Calculated properties

1. tin at the Σ5 [001](210) symmetrical tilt grain boundary in fcc iridium, substituting for Ir, 3.03 solute atoms per nm²: r2SCAN meta-GGA minimum Sn-Ir distance 2.82 Å, Bader charge q_B of the Sn impurity 1.04 e, Δδ_n (normal expansion, relative to clean GB) 0.15 Å